First-principles data

At the hybrid DFT (HSE06) level, AgPd$_{2}$Hg (space group #225) shows a volume per atom of 16.9 Å3/atom.

According to DFT-PBEsol, Cu$_{4}$Sc$_{3}$ (space group #139) (-0.8% equibiaxial strain in (001)) has a net magnetization of 0.08 μB/atom.

According to hybrid DFT (HSE06), SnSb2O6 (space group C2/c) (-1.6% biaxial strain in the (001) plane) has a computed energy band gap of 0.45 eV.

At the PET-OMAD-S (machine-learned potential) level, Ga$_{2}$Al$_{2}$ScN$_{5}$ (space group #44) shows a bulk elastic modulus of 177 GPa.